Simulation summary

trigonal Ta3Nb2VN6 [P3, #143] was studied in DFT-LDA, where its volume per atom equals 11 Å³ per atom.